Compound; Space group; Case; Theory; Work function Φ [eV]
(101) Rh4Pt5Zn surface; P4/mmm, #123; 5.4 Å film; HISS; 5.09
(110) Nb3In surface; P4/mmm, #123; 4.8 Å film; DFT-PBEsol; 4.61
(110) ordered PdIn0.5Ga0.5 surface; P4/mmm, #123; 4.3 Å film; DFT-HSE06; 4.55
(110) Ta4Rh surface; I4/m, #87; 15.1 Å film; HSE12+SOC; 4.06
(0001) Rh7Pt2 surface; P-31m, #162; 13.2 Å film; DFT-r2SCAN; 5.21
(11-20) MgScAu2Si2 surface; P-6m2, #187; 6.3 Å film; r2SCAN+SOC; 4.33
(100) LaRuGe3 surface; I4mm, #107; 8.8 Å film; DFT-PBEsol; 4.12
YGa3; Pm-3m; (111) surface, 7.3 Å film; DFT-PBEsol; 4.01
(001) MnAu2Ag6 surface; C2/m, #12; 12.1 Å film; EV93; 3.62
(010) ScCoP surface; Pnma, #62; 5.6 Å film; DFT-r2SCAN; 3.83
(010) ScPdAg surface; Cmcm, #63; 13.7 Å film; DFT-PBEsol; 4.20
Mg6RhAg; I4/mmm; (100) surface, 6.8 Å film; DFT-HSE06; 3.78
Rh2NiAl4; R-3m; (0001) surface, 13.3 Å film; DFT-HSE06; 4.32
(110) Sc4PdIn3 surface; P4/mmm, #123; 9.3 Å film; DFT-HSE06; 3.76
CaRh2GaSi; P4/nmm; (100) surface, 4.1 Å film; SOGGA; 3.89
(11-20) Mg2Pd4In3 surface; P-3m1, #164; 4.5 Å film; DFT-PBEsol; 4.18
(100) MnCo surface; Pmma, #51; 9.7 Å film; DFT-HSE06; 5.19
AlB2; -; (11-20) film, about 8 Å thick, with Zr for the outermost Al; DFT-HSE06; 3.82
(101) Mo4BSi surface; P4/mcc, #124; 7.4 Å film; DFT-HSE06; 4.28
(110) YRhPdIn surface; F-43m, #216; 9.4 Å film; HISS; 3.65
Hf2PbC; P63/mmc; (11-20) surface, 8.3 Å film; rev-vdW-DF2; 3.88
(110) HfTaW2Si2 surface; Fmm2, #42; 8.7 Å film; OFR2; 4.01
(100) Pt4CuGa surface; C2/m, #12; 11.0 Å film; mBEEF; 5.77
(10-10) CaScSe2 surface; R-3m, #166; 6.8 Å film; DFT-PBEsol; 3.61